crystal & symmetry & case & functional & remark & result \\
\hline
amorphous form of In$_2$O$_3$ & - & In atom (bonded to 5 O; to 6 O without the defect; 2.47 Å from the defect) at an O vacancy holding one H (charge +1; as H on metal; the missing O was bonded to 4 In; nearest metals In at 2.3 Å, In at 2.4 Å, In at 2.5 Å, In at 2.6 Å and In at 3.5 Å) & DFT (r2SCAN) & not checked against measurements; a learned potential made the glass; without the cell's charged background, about 0.2 eV higher per unit of positive charge; with the core hole its sign may differ & In 1s BE shift (initial state only) vs. mean In BE of the defect-free film 0.12 eV; initial-state chemical shift of the In 1s XPS binding energy from the same atom's defect-free value 0.49 eV \\
B1 magnesium oxide & - & Al$_\text{Mg}$–Ti$_\text{Mg}$ complex, charge 0, spin 3/2, about C2v symmetry, nucleus: O with 5 Mg at 2.00 to 2.10 Å and 1 Ti at 2.23 Å, 2.23 Å from the atom with the most spin, mean of 2 alike, the higher in isotropic coupling's size of 2 such & hybrid DFT (HSE06) & - & ¹⁷O hyperfine coupling (A$_{xx}$ + A$_{yy}$ + A$_{zz}$)/3 -3.53 MHz; ¹⁷O dipolar hyperfine coupling T (A∥ = a$_{iso}$ + 2T) 1.25 MHz; ¹⁷O NQCC -0.10 MHz; ∫(ρ↑ − ρ↓) dV over the atom's Voronoi cell 0.070 electrons; s-projected spin magnetization within the atom's PAW sphere 0.001 electrons; N$_p$↑ − N$_p$↓ in the atom's PAW sphere 0.015 electrons \\
VSi$_2$ (vanadium disilicide) & P6$_2$22 & C at a vacancy trap on the Si sublattice, C next to 5 Si and 5 V, including the vacancy's formation, C taken from CH4 with release of H2, removed Si referred to the pure element & r²SCAN+rVV10 on rescaled r²SCAN geometries & not checked against measurements & E$_{sol}$ (no ZPE) 4.47 eV; dissolution energy with r2SCAN zero-point correction 3.85 eV \\
the third transition state in the aqueous cleavage of the Si-N bond of Si(NH2)F2-NHSiH3 (a cluster model of silicon nitride) by water (helped by NH3) & - & 3 further explicit waters, etchant at 1 mol/L, associative path; at this point: Si-O forms & ωB97M-V/SMD//B3LYP-D4 & - & WBI(Si–N_leaving) 0.73; IAO-derived charge of the silicon center 1.89 e; leaving-nitrogen IAO charge -1.21 e; bond order (Wiberg) of the nascent Si–O bond 0.07 \\
wurtzite GaN & P63mc & Ru on Ga's site, charge 0, spin 1/2, about Cs symmetry, nucleus: Ru with 4 N at 2.00 to 2.04 Å, part of the defect and with the most spin & hybrid DFT (HSE06) & transition-metal guests' couplings missed their lab check; the orbital term is left out, and may be large & ¹⁰¹Ru A-tensor principal component (smallest in magnitude) 8.30 MHz; ¹⁰¹Ru HFC principal value A$_i$ (middle in magnitude) 46.9 MHz; ¹⁰¹Ru A-tensor eigenvalue with the largest absolute value 116 MHz; A$_{iso}$,cp(¹⁰¹Ru) 17.5 MHz \\
AlGa$_3$P$_4$ & P$\bar{4}$3m & point defect W$_\text{Ga}$, an ordered alloy & hybrid DFT (HSE06) & spin-orbit coupling matters here, and is left out; less sure for a partly filled d or f shell & charge-state transition level (+1/0) referenced to the VBM 1.17 eV; charge-state transition level (+1/0) under the CBM 1.12 eV; charge-state transition level (0/-1) referenced to the VBM 1.83 eV; charge-state transition level (0/-1) under the CBM 0.46 eV \\
abstraction reaction SiH$_2$I$_2$ + GeH$_3$ → SiH$_2$I + GeH$_3$I in the gas phase & - & - & r²SCAN-D4//ωB97X-D3(BJ) & - & reaction enthalpy ΔH$_r$ (298 K) 13.2 kJ mol⁻¹ \\
one adsorbed Pt atom on a (110)-oriented W substrate compressed by 3% along both in-plane directions & - & - & RPBE & not checked against measurements & lowest hopping diffusion barrier 0.589 eV \\
α-cristobalite SiO$_2$(101) slab bearing 4.9 single silanols (≡Si-OH) per square nanometer of surface & - & gain peak (mostly the O-H stretch of weakly hydrogen-bonded OH bonded to Si; the higher in wavenumber of 2 such) in the infrared difference spectrum (after less before, reacting groups only, field normal to the surface, 20 cm-1 line width) of the step Sn-O-H* + HfCl4 → Sn-O-HfCl3* + HCl (earlier: SnCl4 binds at O-H and loses Cl as HCl, then H2O replaces the grafted group's Cl with OH, releasing HCl (three times)), 1.6 nm² cell & r²SCAN+rVV10 & not checked against measurements; the product may have lower forms & infrared intensity per cell of a single line as high as the gain peak 7.7 km/mol \\
TS2 of aqueous HF$_2$⁻/NH$_4$⁺ etching of the Si-N bond in Si(NH$_2$)$_2$(OH)-N(SiH$_3$)$_2$, a silicon nitride cluster & - & 3 further explicit waters, etchant at 1 mol/L, its parts already together, associative path; at this point: 2 H transfers & B3LYP-D4/C-PCM & - & Si-N bond distance (bond to the leaving group) 1.746 Å; absolute value of the imaginary frequency 979 cm-1 \\
the gas-phase dissociative ionization e⁻ + TeMePh → TeMe⁺ + Ph + 2 e⁻ & - & - & CCSD(T)//ωB97X-D3(BJ) & not checked against measurements & thermodynamic threshold energy at 0 K 11.03 eV \\
4H-silicon carbide & - & Be$_\text{Si}$–Sc$_\text{Si}$ complex, 4H polytype, charge 0, spin 1/2, on the quasi-cubic site of Si and the quasi-cubic site of Si, about C1 symmetry & PBEsol on HSE06 geometries & - & total spin population on the Be atoms 0.10 electrons; total spin population on the C atoms 0.70 electrons; total spin population on the Sc atoms 0.03 electrons; total spin population on the Si atoms 0.17 electrons \\
amorphous In-Ga-Zn oxide (In:Ga:Zn = 1:4:1) & - & O atom (bonded to 3 Ga and 1 Zn; 2.96 Å from the defect) at interstitial H (charge -1; as H on metal; nearest metals Ga at 1.7 Å, Zn at 1.8 Å, Ga at 2.8 Å, Ga at 3.0 Å and Ga at 3.1 Å) & LAK on r²SCAN geometries & such values missed their lab check; a learned potential made the glass; usually not the lowest form at this charge & C_Q (e²qQ/h) of ¹⁷O 3.56 MHz \\
zincite (zinc oxide) & - & point defect Ce$_\text{Zn}$, charge +2, no free-carrier scattering, 1e20 defects/cm³ & r²SCAN + T-matrix and Boltzmann transport & this method missed its lab check on dopants that give free carriers; the defect's scattering is probably a little low & mean defect-induced phonon scattering rate at 1.5 THz 150 ns⁻¹; mean defect-induced phonon scattering rate at 2 THz 120 ns⁻¹; mean defect-induced phonon scattering rate at 3 THz 77 ns⁻¹; mean defect-induced phonon scattering rate at 4 THz 61 ns⁻¹ \\
elementary step HCOOH* → CHOH* + O* on I-covered Mo(321) with 5.4 preadsorbed I atoms per nm² & - & 1.11 nm² cell & harmonic transition-state theory on rev-vdW-DF2 & this method missed its lab check on clean surfaces' barriers; the layer rearranges into a higher form than its reference, and a lower one may exist & log10 of the rate constant of the forward reaction in s⁻¹ at 200 °C 10.9; log10 of the rate constant of the forward reaction in s⁻¹ at 300 °C 11.3; log10 of the rate constant of the forward reaction in s⁻¹ at 400 °C 11.5; log₁₀(k_−1/s⁻¹), reverse step, per site with θ = 1 for each reacting adsorbate, T = 300 °C 2.3 \\
chlorinated rutile TiO2(110), with 2.6 terminal Cl and 2.6 bridging Cl per nm² & - & C atom (bonded to H and 2 O) of intact adsorbed HCOOH, coverage 0.87 per nm² & PBEsol ΔSCF on r²SCAN+rVV10 geometries & not checked against measurements; less sure, as electrons probably drifted into a level that the hole pulls down & C 1s core-level shift relative to C bonded to H and 2 O in gas-phase HCOOH -0.45 eV \\
atomic Si adsorbed on Si-terminated Mo3Si(110) precovered with 8.9 Si per nm² & - & 1.35 nm² cell & r²SCAN+rVV10//rev-vdW-DF2 & the same calculation in rev-vdW-DF2 missed its lab check on clean surfaces & energy of formation from SiH$_4$(g) and H$_2$(g) -0.26 eV; adsorption energy difference from the bare surface (positive if weaker) 0.26 eV \\
gaseous Nb(NtBu)(OH) & - & name: (tert-butylimido)(hydroxo)niobium & binary-encounter-Bethe (BEB) theory on G0W0 levels//ωB97X-D3(BJ) & not checked against measurements; a ground state's spin is unsure & total electron-impact ionization cross section at 50 eV 21.7 Å²; total electron-impact ionization cross section at 70 eV 22.7 Å²; total electron-impact ionization cross section at 100 eV 22.0 Å²; total electron-impact ionization cross section at 200 eV 17.3 Å²; total electron-impact ionization cross section at 500 eV 10.2 Å²; total electron-impact ionization cross section at 1000 eV 6.15 Å² \\
zinc-blende gallium phosphide & - & point defect Ga$_\text{i}$, net spin 1 μB at charge 0 and 0 μB at charge -1 & HISS & one charge is never the lowest (negative U) & generalised configuration coordinate offset ΔQ between the 0 and -1 charge states 3.51 amu^½ Å; largest single-atom relaxation between charge states 0 and -1 0.34 Å \\
clean (110)-oriented RuAl surface & - & C atom (bonded to O and Co, and to Ru of the surface; one of 2 alike) of intact adsorbed dicobalt hexacarbonyl tert-butylacetylene, coverage 1.00 per nm² & RPBE ΔSCF on r²SCAN+rVV10 geometries & its lab check passed, but had no case like this; partly dissociated, with a bond stretched by over 18%; at best metastable, as a reacted form is lower & C 1s BE (vs. E$_F$, one-point calibration to experiment) 285.18 eV \\
fourth transition state in the aqueous cleavage of the Ge-O bond of GeF3-OSi(OH)3 (a cluster model of a silicate of Ge) by F⁻ & - & 3 further explicit waters, etchant at 1 mol/L, associative path; at this point: Ge-O breaks & ωB97M-V/SMD//B3LYP-D4 & - & WBI(Ge–O_leaving) 0.07; IAO-derived charge of the germanium center 1.89 e; leaving-oxygen IAO charge -0.92 e \\
the reaction CH3CH2CH* → CH3CH2C* + H* on Si-terminated Mo5Si3(110) & - & - & optB88-vdW//rev-vdW-DF2 & the same calculation in rev-vdW-DF2 missed its lab check & energy barrier for the surface reaction from the adsorbed initial state 0.58 eV \\
RuSi (ruthenium monosilicide) & Pm$\bar{3}$m & point defect Br$_\text{i}$, under 1 bar each of HBr and H2, if no compound forms & r²SCAN+rVV10 on rescaled r²SCAN geometries & not checked against measurements; the small cell strains the interstitial, raising its energy & log₁₀ solubility of Br (Br/host atomic ratio) at 100 °C -159.2; log₁₀ solubility of Br (Br/host atomic ratio) at 400 °C -90.4; log₁₀ solubility of Br (Br/host atomic ratio) at 800 °C -58.2 \\
amorphous Y$_2$Si$_2$O$_7$ network & - & reaction Si-O + NH3 → Si-NH2 + H-O of one molecule with one Si-O bond, at one 1.64 Å bond picked as typical, with the attacked Si bonded to 4 O, and the leaving O to 1 Si and 2 Y at angles of 121° and 128° to the bond, before the molecule comes & r²SCAN+rVV10 & a learned potential made the glass & net charge on the attacked Si by Bader partitioning 3.21 e; QTAIM charge of the leaving O atom -1.56 e \\
rutile TiO2 with 2 Zn for Ti and 4 Ta for Ti in 12 formula units & - & lowest arrangement found, stress-free, space group Cmmm, the ideal rutile cell's axes a ≤ b & DFT (PBEsol) & the same calculation in PBEsol on the r2SCAN+rVV10 structure missed its lab check & aa component of the electronic dielectric tensor 6.44; optical dielectric constant along the b axis 6.44; high-frequency dielectric constant along c 6.92 \\
protolysis WOCl$_4$ + CH$_3$CH(CH$_3$)OH → WO(CH$_3$CH(CH$_3$)O)Cl$_3$ + HCl (gas phase) & - & - & transition-state theory with Eckart tunneling on r²SCAN-D4//ωB97X-D3(BJ) & the same calculation in ωB97M-V missed its lab check on rates; overstated, as the saddle lies below the reactants & log₁₀ of the rate coefficient in cm³ molecule⁻¹ s⁻¹ at 100 °C in the high-pressure limit -12.5; log₁₀ of the rate coefficient in cm³ molecule⁻¹ s⁻¹ at 200 °C in the high-pressure limit -13.1; log₁₀ of the rate coefficient in cm³ molecule⁻¹ s⁻¹ at 300 °C in the high-pressure limit -13.4; log₁₀ of the rate coefficient in cm³ molecule⁻¹ s⁻¹ at 400 °C in the high-pressure limit -13.6 \\
amorphous In-Ga-Zn oxide (In:Ga:Zn = 3:1:2) & - & In atom (bonded to 6 O; 3.63 Å from the defect) at an O vacancy with one H 3.6 Å away (charge -1; as H on metal; the missing O was bonded to 3 In and 1 Ga; the metals nearest to the vacant site are Zn at 1.5 Å, Ga at 1.6 Å, In at 2.5 Å, Zn at 2.8 Å and Zn at 3.5 Å) & DFT (r2SCAN) & not checked against measurements; a learned potential made the glass; it may ionize in a larger cell; metals trap two of the electrons, and in HSE06 such forms are almost never as stable as charge +1; without the cell's charged background, about 0.2 eV higher per unit of positive charge; with the core hole its sign may differ & In 1s BE shift (initial state only) vs. mean In BE of the defect-free film -0.14 eV; initial-state chemical shift of the In 1s XPS binding energy from the same atom's defect-free value -0.21 eV \\
amorphous In-Zn mixed oxide with a molar In-to-Zn ratio of 1:3 & - & Zn atom (neighbours O at 1.94, 1.98 and 1.99 Å; H at 1.64 Å; nearest metal Zn at 2.80 Å; 1.64 Å from the defect) at an O vacancy holding one H (charge -1; as H on metal; the missing O was bonded to 1 In and 3 Zn; nearest metals Zn at 1.9 Å, Zn at 2.0 Å, Zn at 2.1 Å, In at 2.2 Å and Zn at 3.1 Å) & HSE06 ΔSCF on r²SCAN geometries & not checked against measurements; a learned potential made the glass; it may ionize in a larger cell; metals trap two of the electrons, and in HSE06 such forms are almost never as stable as charge +1; without the cell's charged background, about 0.2 eV higher per unit of positive charge & Zn 2p BE shift vs. mean Zn BE of the defect-free film -0.01 eV \\
unmodified rhodium (111) & - & ordered monolayer of the alcohol C8H18O (R-OH → RO* + ½ H2, R = octyl) & BEEF-vdW on rev-vdW-DF2 geometries & this kind of calculation missed its lab check & coverage Γ of lowest E per molecule (tested at 4.02, 4.6 and 5.36) 4.02 molecules/nm² \\
single Hf adatom at a close-packed step of Au(100) & - & - & r²SCAN+rVV10 & this method missed its lab check on metal adatoms; the adatom is metastable, as it's lower once it enters or rearranges the surface & adatom binding energy at the foot of the step, relative to the free atom (negative if bound) -6.489 eV \\
Ge–O bond cleavage in Ge(OH)$_3$-OGe(OH)$_3$ (GeO$_2$ cluster model) by HF$_2$⁻ and NH$_4$⁺ in aqueous solution & - & 3 further explicit waters, etchant at 1 mol/L, its parts already together, associative path & ωB97M-V/C-PCM//B3LYP-D4 & this method missed its lab check & Gibbs energy change ΔG for forming the prereaction complex from the separated reactants at 25 °C 6.6 kJ mol⁻¹ \\
Pt$_2$Si (diplatinum silicide) & I4/mmm & unsupported 0.66-nm-thick nanosheet with (101) faces, made, 6 atomic layers, both faces Pt-terminated and cut 0.82 Å above the next Si layer, 300 K, current along [010] & RPBE on rescaled r²SCAN geometries & not checked against measurements & width-normalized ballistic conductance 4.15 G₀/nm; area-specific ballistic conductance G$_{bal}$/A 0.483 ×10¹⁵ S/m²; ballistic conductance per unit area relative to bulk 0.988; fraction of bulk conductivity at the same constant scattering time 0.925 \\